Calculated properties

With LDA, we obtain for a 4-layer stack of MoSe2 in AbA CaC AbA BcB stacking (sites lettered from the bottom, anions in capitals) (remark: not checked against measurements) an interlayer spacing between layers 1 and 2 from the bottom (nearest atomic planes) of 3.042 Å, an interlayer spacing between layers 2 and 3 from the bottom (nearest atomic planes) of 3.046 Å and an interlayer spacing between layers 3 and 4 from the bottom (nearest atomic planes) of 3.040 Å.
Calculations on a 5-layer stack of WS2 in AbA BcB CbC AcA CbC stacking (stacking listed bottom to top, anions in uppercase) with r2SCAN+rVV10 yield an interlayer spacing between layers 1 and 2 from the bottom (nearest atomic planes) of 3.129 Å, an interlayer spacing between layers 2 and 3 from the bottom (nearest atomic planes) of 3.127 Å, an interlayer spacing between layers 3 and 4 from the bottom (nearest atomic planes) of 3.120 Å and an interlayer spacing between layers 4 and 5 from the bottom (nearest atomic planes) of 3.129 Å.
With r2SCAN+rVV10, we obtain for a van der Waals stack of 4 MoS₂ monolayers in AbA/CaC/BcB/CbC registry (stacking listed bottom to top, anions in uppercase) an interlayer spacing between layers 1 and 2 from the bottom (nearest atomic planes) of 3.099 Å, an interlayer spacing between layers 2 and 3 from the bottom (nearest atomic planes) of 3.092 Å and an interlayer spacing between layers 3 and 4 from the bottom (nearest atomic planes) of 3.120 Å.
With r2SCAN+rVV10, we obtain for a 5-layer stack of BN in Ab Bc Cb Ac Cb stacking (sites lettered from the bottom, anions in capitals) an interlayer spacing between layers 1 and 2 from the bottom (nearest atomic planes) of 3.278 Å, an interlayer spacing between layers 2 and 3 from the bottom (nearest atomic planes) of 3.276 Å, an interlayer spacing between layers 3 and 4 from the bottom (nearest atomic planes) of 3.262 Å and an interlayer spacing between layers 4 and 5 from the bottom (nearest atomic planes) of 3.275 Å.